First-principles data

YAg(111)/MoSe2(0001) stack
functional: r2SCAN+rVV10
remark: this method failed a lab check: work of separation
work of separation: 1.11 J/m²